According to DFT (PBEsol), Cu on the Zn site (Cu_Zn) (site 2 of 2) in BeZnTe2 (Cm) (1 in every 8 substituted) (remark: doubtful: it relaxed to a cell whose proportions differ from the given one's by over 8%) has a substitution energy E_sub of 1.06 eV.